Calculated properties

DFT-PBEsol run on ordered Sn₀.₀₆₂₅Si₀.₉₃₇₅ [P3m1, no. 156] finished: mean density of states in a window of roughly ±0.4 eV centred on EF = 0.079 states/eV per atom
DFT-PBEsol run on CaYSe₂ [R3̄m, no. 166] finished: mean density of states in a window of roughly ±0.4 eV centred on EF = 0.357 states/eV per atom
DFT-PBEsol run on rutile MoO₂ finished: mean density of states in a window of roughly ±0.4 eV centred on EF = 0.555 states/eV per atom, spin polarization near the Fermi level = 41.09 %, maximum local spin moment = 1.676 μB
DFT-r2SCAN run on SrGe₃ [I4/mmm, no. 139] finished: mean density of states in a window of roughly ±0.4 eV centred on EF = 0.375 states/eV per atom
DFT (LDA) run on AgIrAu₁₀ [P1̄, no. 2] finished: mean density of states in a window of roughly ±0.4 eV centred on EF = 0.379 states/eV per atom
DFT-HSE06 run on Sc₄PtAu₃ [Pmmm, no. 47], neutral Au antisite on the Sc site (next to 4 Au, 4 Pt and 6 Sc), 32-atom cell finished: mean density of states in a window of roughly ±0.4 eV centred on EF = 0.473 states/eV per atom
DFT-PBEsol run on SrTiPt₂Al [I4̄m2, no. 119], Sn atom occupying an Al lattice site, 1 in 5 finished: mean density of states in a window of roughly ±0.4 eV centred on EF = 0.865 states/eV per atom
DFT-HSE06 run on Ti₃Sn [I4/mmm, no. 139] finished: mean density of states in a window of roughly ±0.4 eV centred on EF = 0.764 states/eV per atom
optB88-vdW run on TaW₃Se₆Te₂ [Pmm2, no. 25], Bi atom occupying a Se lattice site (site 1 of 3), 2.78% Bi finished: mean density of states in a window of roughly ±0.4 eV centred on EF = 0.335 states/eV per atom
DFT-HSE06 run on NbNi7 [P-6m2], neutral Ni vacancy (site 1 of 3), 24-atom cell (remark: doubtful: the average over energy may be far from the value at the Fermi level itself, and can even change the other way) finished: mean density of states in a window of roughly ±0.4 eV centred on EF = 0.781 states/eV per atom
DFT-HSE06 run on NiAs-type AlAs [P63/mmc] (remark: doubtful) finished: mean density of states in a window of roughly ±0.4 eV centred on EF = 0.176 states/eV per atom
SOGGA run on MnCo3Ga2 [P-3m1], neutral Co-on-Ga antisite (site 1 of 3), 36-atom cell finished: mean density of states in a window of roughly ±0.4 eV centred on EF = 0.767 states/eV per atom, spin polarization near the Fermi level = 10.13 %, net spin magnetization integrated over the cell = 31.88 μB, maximum local spin moment = 2.900 μB